Simulation summary

According to PET-OMat-S (machine-learned potential), LaSc [P4/mmm] (+2% biaxial strain in the (001) plane) has a minimum optical phonon frequency ω_min at the Γ point (imaginary modes negative) of 150.5 1/cm.
According to DFT (r2SCAN), S5Se3Zn8 [#156] has a minimum optical phonon frequency ω_min at the Γ point (imaginary modes negative) of 29.23 1/cm, a one-third of the trace of the high-frequency dielectric tensor of 5.780 and a long-wavelength index of refraction (isotropic average) of 2.404.